Simulation summary

DLPNO-CCSD(T)/CBS//B3LYP-D4 plus ωB97M-V/SMD solvation gives the aqueous cleavage of the Si-H bond of Si(OH)F2-H by F⁻ (3 further explicit waters, etchant at 1 mol/L, associative path) (remark: this method missed its lab check) a G_rel of the reactant complex (RC) at 25 °C, with the infinitely separated reactants set to zero of 18.6 kJ mol⁻¹, a G(adduct intermediate) − G(separated reactants) at 25 °C of -10.2 kJ mol⁻¹, a Gibbs energy of the second transition state relative to the separated reactants (Si-O forms, Si-H breaks and 3 H transfers, 25 °C) of 100.8 kJ/mol and a G_rel of the product complex (25 °C, reference: infinitely separated reactants) of -101.4 kJ mol⁻¹.
DFT (r2SCAN) predicts that a magnesium-for-yttrium substitution (Mg_{Y}) in rhombohedral yttrium oxyfluoride has a Bader charge of the Mg atom in charge state +2 of 1.79 e, a Bader charge of the Mg atom in charge state +1 of 1.78 e and a Bader charge of the Mg atom in charge state -1 of 1.77 e.